DFT results

Task: estimate the r2SCAN result for Ba₅Nb₃O₃F₂₀ [P6₃/m].
Answer: quadrupole coupling size (O) 2.41 MHz and highest NQR line (O) 0.719 MHz

Q: What does r2SCAN give for CsSrCdF6 [Imma]?
A: The quadrupole coupling size (Sr) is 63.3 MHz, the highest NQR line (Sr) is 10.5 MHz, the field gradient Vzz (Cd) is -6.60 ×10²¹ V/m² and the field gradient's asymmetry (Cd) is 0.34.